Calculated properties

At the CCSD(T) at the basis limit level, the CF(OH) insertion step at the H3C–SiH3 bond shows a ΔE‡_ins of 105.09 kJ mol⁻¹, an energy of reaction of -170.35 kJ mol⁻¹ and a S–T gap of the attacking species of 242.77 kJ mol⁻¹.
At the r2SCAN (Psi4) level, the N(NH2) insertion step at the H3Si–SiH3 bond shows a ΔE‡_ins of -8.41 kJ mol⁻¹, an energy of reaction of -280.82 kJ mol⁻¹ and a S–T gap of the attacking species of 33.56 kJ mol⁻¹.
According to CCSD(T) (PySCF, jul-cc-pV(D+d)Z), the Al(OH) insertion step at the H3C–SiH3 bond has a ΔE‡_ins of 196.44 kJ mol⁻¹, an energy of reaction of -54.77 kJ mol⁻¹ and a S–T gap of the attacking species of 287.70 kJ mol⁻¹.
At the MP2 (PySCF) level, the SiH(NH2) insertion step at the H3C–SiH3 bond shows a ΔE‡_ins of 103.77 kJ mol⁻¹ and a S–T gap of the attacking species of 160.06 kJ mol⁻¹.
At the CCSD(T) (PySCF, jul-cc-pV(D+d)Z) level, the AlCl insertion step at the H3Si–SiH3 bond shows a ΔE‡_ins of 156.04 kJ mol⁻¹, an energy of reaction of -48.97 kJ mol⁻¹ and a S–T gap of the attacking species of 287.68 kJ mol⁻¹.
At the OrbMol (a learned potential, on PBE0 structures) level, the insertion of CHF into H3Si-GeH3 shows a ΔE‡_ins of 6.16 kJ mol⁻¹, an energy of reaction of -320.29 kJ mol⁻¹ and a S–T gap of the attacking species of 65.71 kJ mol⁻¹.
At the MP2 (PySCF) level, the insertion of B(OH) into H3C-SnH3 shows a ΔE‡_ins of 95.39 kJ mol⁻¹, an energy of reaction of -245.41 kJ mol⁻¹ and a S–T gap of the attacking species of 270.87 kJ mol⁻¹.
At the OrbMol (a learned potential, on PBE0 structures) level, the insertion of C(OH)(CH3) into H3C-SiH2CH3 shows a ΔE‡_ins of 32.12 kJ mol⁻¹, an energy of reaction of -223.92 kJ mol⁻¹ and a S–T gap of the attacking species of 135.38 kJ mol⁻¹.
At the MP2 (PySCF) level, the insertion of InI into H3SiH2Si-GeH3 shows a ΔE‡_ins of 164.45 kJ mol⁻¹, an energy of reaction of 2.43 kJ mol⁻¹ and a S–T gap of the attacking species of 302.70 kJ mol⁻¹.
According to MP2 (Psi4), the insertion of GaBr into H3Si-SnH3 has a ΔE‡_ins of 113.32 kJ mol⁻¹, an energy of reaction of -34.73 kJ mol⁻¹ and a S–T gap of the attacking species of 335.18 kJ mol⁻¹.
According to CCSD(T) at the basis limit, the BCl insertion step at the H3Si–GeH3 bond has a ΔE‡_ins of 57.58 kJ mol⁻¹, an energy of reaction of -207.87 kJ mol⁻¹ and a S–T gap of the attacking species of 247.59 kJ mol⁻¹.
According to CCSD(T) at the basis limit, the GeH(CH3) insertion step at the H3C–SiH3 bond has a ΔE‡_ins of 74.94 kJ mol⁻¹, an energy of reaction of -147.58 kJ mol⁻¹ and a S–T gap of the attacking species of 122.48 kJ mol⁻¹.